DFT results

NbTiN₂ (P4/mmm) by MS2 → D(E) averaged from about 0.4 eV below to about 0.4 eV above E_F 0.436 states/eV per atom
PbS, sheet by r2SCAN+rVV10 → VBM depth below vacuum 4.61 eV